Computed values

a-HfOF2, reaction Hf(acac)3* + F* → Hf vacancy + HfF(acac)3(g) at a top Hf atom (originally bonded to 6 F), 1.39 nm² cell / r²SCAN+rVV10 (remark: not checked against measurements; a state may be metastable; crowded by its periodic images; one site of one small amorphous model) / desorption energy of the etch product 3.81 eV
germanium, Ti substitutional (Ti_Ge), in the growth that favours it most, with chemical potentials relative to the elements of -1.34 eV for Ti and 0 eV for Ge / r²SCAN with HSE06 band edges (remark: an unsure finite-size correction; not checked against measurements) / formation energy with Fermi level at valence band top (charge -1) 3.30 eV
gas-phase abstraction Ni(Me-amd)2 + OH → Ni(CH3NC(CH3)NCH2)(Me-amd) + H2O, Me-amd: N,N'-dimethylacetamidinate / r²SCAN-D4//ωB97X-D3(BJ) (remark: the same calculation in ωB97M-V missed its lab check on transition metals' reaction enthalpies; spin-contaminated) / reaction enthalpy at 298 K -146.1 kJ/mol
BPSG with an atomic ratio B:P:Si = 3:2:14 (modeled as Si28B6P4O75), reaction P-O + CH3OH → P-OCH3 + H-O of one molecule with one P-O bond, at one 1.56 Å bond picked for a low transition state, with the attacked P bonded to 4 O, and the leaving O to 1 P and 1 Si at an angle of 147° to the bond, in the product / r²SCAN+rVV10 (remark: the glass is a bond-switching model) / distance from the attacked P to the leaving O 3.20 Å / distance from the attacked P to the molecule's O 1.55 Å / distance from the molecule's O to the transferred H 3.82 Å / distance from the leaving O to the transferred H 0.99 Å
monoclinic HfO2 (space group P21/c), Sc on Hf's site next to interstitial H, charge -1, spin 1/2, about C1 symmetry, nucleus: H with 1 O at 0.99 Å, 1 Hf at 2.35 Å and 1 Sc at 2.38 Å, part of the defect, 2.35 Å from the atom with the most spin / PBEsol on HSE06 geometries (remark: this charge is never the stable one) / isotropic ¹H hyperfine coupling a 0.63 MHz / axial ¹H hyperfine coupling b (A∥ = a + 2b) 9.52 MHz / net spin on the atom (in its Voronoi cell) 0.152 electrons
Ge_Mo substitutional defect in amorphous Mo2C, mean over sites / RPBE on r²SCAN geometries (remark: not checked against measurements; a learned potential made the glass) / substitution energy (against bulk Ge and bulk Mo) 0.49 eV
SiO2(101) (α-cristobalite, single SiOH: 4.9 nm⁻²), C atom (in a molecule with no bond to the surface; bonded to 3 H and C; one of 2 alike) of intact adsorbed SiMe3(NEt2), coverage 0.61 per nm² / PBEsol ΔSCF on r²SCAN+rVV10 geometries (remark: not checked against measurements) / core-level C 1s binding-energy shift (relative to C bonded to 3 H and C in gaseous SiMe3(NEt2)) -0.07 eV
amorphous InGaZnO_x (In/Ga/Zn molar ratio 2/1/1), In atom (with a share of the trapped electrons; neighbours O at 2.13, 2.16, 2.24 and 2.28 Å; nearest metal Zn at 2.85 Å; 1.81 Å from the defect) at an O vacancy (charge 0; the missing O was bonded to 3 In and 1 Zn; nearest metals In at 1.8 Å, Zn at 2.1 Å, In at 2.3 Å, In at 2.3 Å and Ga at 3.3 Å) / LAK ΔSCF on r²SCAN geometries (remark: not checked against measurements; a learned potential made the glass) / core-level In 3d binding-energy shift (relative to its element's mean in the defect-free film) -0.34 eV
amorphous InGaZnO_x (In/Ga/Zn molar ratio 5/1/6), In atom (bonded to 6 O at 2.09 to 2.40 Å), defect-free, quenched sample 7 / LAK on r²SCAN geometries (remark: such values missed their lab check, which had only other elements; a learned potential made the glass) / quadrupole coupling C_Q of ¹¹⁵In -111 MHz
4H-SiC (space group P63mc), P on Si's site next to S on C's site, in its lowest form at each charge / DD-r²SCAN (remark: not checked against measurements) / lowest principal value of the elastic dipole (positive if it expands the crystal) (charge +1, Fermi level at the valence band top) 8.3 eV / middle principal value of the elastic dipole (positive if it expands the crystal) (charge +1, Fermi level at the valence band top) 12.8 eV / highest principal value of the elastic dipole (positive if it expands the crystal) (charge +1, Fermi level at the valence band top) 21.7 eV
oxygen vacancy in amorphous In–Ta–O (In:Ta = 5:1), 11 sampled sites that can trap electrons, Fermi level at the conduction band minimum / DFT-r2SCAN (remark: a learned potential made the glass; not checked against measurements; single trapped electrons weren't searched, and may be lower in hybrids) / share of sites whose stable charge is +2 82 % / share of sites whose stable charge is 0 18 %
β-gallium sesquioxide (space group No. 12), Li–S defect pair (Li_Ga–S_O), charge 0, on the Ga site with 4 O at 1.84 to 1.87 Å and the O site with 3 Ga at 1.84 to 1.94 Å, atom: O with 1 S at 1.73 Å, 1 Li at 1.88 Å and 1 Ga at 1.91 Å, 1.3 Å from the defect / PBEsol ΔSCF on r²SCAN geometries (remark: such values missed their lab check) / core-level O 1s binding-energy shift (relative to the same site in the perfect crystal) 0.51 eV / core-level O 1s binding-energy shift (relative to the mean over O's sites in the perfect crystal) 0.62 eV